Calculated properties

1. cubic GdPtCu$_4$ in No. 216: DFT (PBE) E$_{form}$ -0.38 eV/atom
2. ScIrGa in P-62m: DFT (r2SCAN) total magnetic moment per atom 0.00 μ_B/atom